AgCaInMgSe<sub>4</sub> (space group I-4, #82); SCAN (remark: doubtful: it includes the strain energy of another functional's geometry); mixing enthalpy with respect to I-42m Mg<sub>2</sub>AgInSe<sub>4</sub> and I-42m Ca<sub>2</sub>AgInSe<sub>4</sub>: -1.848 meV atom⁻¹